Computed values

TiVW₁₄ (space group Cmmm) by DFT (r2SCAN) -> real permittivity ε′ at 633 nm -1.1, imaginary part of the dielectric constant at a wavelength of 633 nm 25
BaRh₂Sb (space group R3̄m) by r²SCAN+rVV10 -> real permittivity ε′ at 633 nm -0.52, imaginary part of the dielectric constant at a wavelength of 633 nm 13
Ag₄Au₂In₃ (space group P1̄) by DFT (r2SCAN) -> real permittivity ε′ at 633 nm -19, imaginary part of the dielectric constant at a wavelength of 633 nm 17
Ba₂CaSe₄Y (space group P2/m) by r²SCAN+rVV10 -> real permittivity ε′ at 633 nm 3.0, imaginary part of the dielectric constant at a wavelength of 633 nm 0.37
Ge₃TaTi₄ (space group I4/mcm) by DFT (r2SCAN) -> real permittivity ε′ at 633 nm 5.7, imaginary part of the dielectric constant at a wavelength of 633 nm 18
Y4SbAs2Se (space group P2/m) by r²SCAN+rVV10 -> real permittivity ε′ at 633 nm 8.5, imaginary part of the dielectric constant at a wavelength of 633 nm 6.1
Mg₇Rh (space group R3̄m) by DFT (r2SCAN) -> real permittivity ε′ at 633 nm -17, imaginary part of the dielectric constant at a wavelength of 633 nm 20
AuP₃Pr₂ (space group Pnma) by DFT (r2SCAN) -> real permittivity ε′ at 633 nm 13, imaginary part of the dielectric constant at a wavelength of 633 nm 15
NdPtGe2 (space group Immm) by DFT (r2SCAN) -> real permittivity ε′ at 633 nm 5.1, imaginary part of the dielectric constant at a wavelength of 633 nm 18
Ca₂InPt₂ (space group Immm) by DFT (r2SCAN) -> real permittivity ε′ at 633 nm -0.84, imaginary part of the dielectric constant at a wavelength of 633 nm 12
Mg2CoGa8 (space group P4/mmm) by DFT (r2SCAN) -> real permittivity ε′ at 633 nm -25, imaginary part of the dielectric constant at a wavelength of 633 nm 43
Al₂LaMg₄ (space group Cmmm) by DFT (r2SCAN) -> real permittivity ε′ at 633 nm -14, imaginary part of the dielectric constant at a wavelength of 633 nm 27
MoTaV₂ (space group P4/mmm) by DFT (r2SCAN) -> real permittivity ε′ at 633 nm 3.1, imaginary part of the dielectric constant at a wavelength of 633 nm 25
TiVMo3 (space group Cmcm) by DFT (r2SCAN) -> real permittivity ε′ at 633 nm -4.5, imaginary part of the dielectric constant at a wavelength of 633 nm 31
Ag₅Al₃Sr₂ (space group Ibam) by DFT (r2SCAN) -> real permittivity ε′ at 633 nm -12, imaginary part of the dielectric constant at a wavelength of 633 nm 16
AuHf₄N₂Zn (space group P6̄m2) by DFT (r2SCAN) -> real permittivity ε′ at 633 nm -2.0, imaginary part of the dielectric constant at a wavelength of 633 nm 18
MnNiCuGa (space group F-43m) by DFT (r2SCAN) -> real permittivity ε′ at 633 nm -3.2, imaginary part of the dielectric constant at a wavelength of 633 nm 12
CLa₆Se₅ (space group C2/m) by r²SCAN+rVV10 -> real permittivity ε′ at 633 nm 2.2, imaginary part of the dielectric constant at a wavelength of 633 nm 3.2
Sb₂Sn₄Zr₃ (space group C2) by DFT (r2SCAN) -> real permittivity ε′ at 633 nm 3.8, imaginary part of the dielectric constant at a wavelength of 633 nm 31
CaRhSn₂ (space group Cmcm) by DFT (r2SCAN) -> real permittivity ε′ at 633 nm 1.3, imaginary part of the dielectric constant at a wavelength of 633 nm 13
GeMgRh (space group I4/mmm) by DFT (r2SCAN) -> real permittivity ε′ at 633 nm 1.3, imaginary part of the dielectric constant at a wavelength of 633 nm 18
AlPdTe₂ (space group R3m) by r²SCAN+rVV10 -> real permittivity ε′ at 633 nm 3.1, imaginary part of the dielectric constant at a wavelength of 633 nm 5.6
Al₇Pd₂Y₃ (space group R3̄m) by DFT (r2SCAN) -> real permittivity ε′ at 633 nm 5.7, imaginary part of the dielectric constant at a wavelength of 633 nm 19
LaSrZn₂ (space group P4/mmm) by DFT (r2SCAN) -> real permittivity ε′ at 633 nm -7.5, imaginary part of the dielectric constant at a wavelength of 633 nm 18
AgBa₅Pt₂ (space group I4/mcm) by DFT (r2SCAN) -> real permittivity ε′ at 633 nm -2.3, imaginary part of the dielectric constant at a wavelength of 633 nm 8.6
C₂NS₃Zr₆ (space group C2/m) by DFT (r2SCAN) -> real permittivity ε′ at 633 nm 3.4, imaginary part of the dielectric constant at a wavelength of 633 nm 8.7
Ru₃Th₇ (space group P6₃mc) by DFT (r2SCAN) -> real permittivity ε′ at 633 nm -12, imaginary part of the dielectric constant at a wavelength of 633 nm 27
Y2Au3ZnAl4 (space group P-4m2) by DFT (r2SCAN) -> real permittivity ε′ at 633 nm -3.5, imaginary part of the dielectric constant at a wavelength of 633 nm 9.2
In₅Sr₃ (space group Cmcm) by DFT (r2SCAN) -> real permittivity ε′ at 633 nm 0.44, imaginary part of the dielectric constant at a wavelength of 633 nm 24
N₄Sc₃Ti (space group Cmmm) by DFT (r2SCAN) -> real permittivity ε′ at 633 nm 4.0, imaginary part of the dielectric constant at a wavelength of 633 nm 0.87
Y4SiN3 (space group P63/mmc) by DFT (r2SCAN) -> real permittivity ε′ at 633 nm -1.6, imaginary part of the dielectric constant at a wavelength of 633 nm 6.9
CuNb₅Pt₄ (space group P4/mmm) by DFT (r2SCAN) -> real permittivity ε′ at 633 nm -8.0, imaginary part of the dielectric constant at a wavelength of 633 nm 30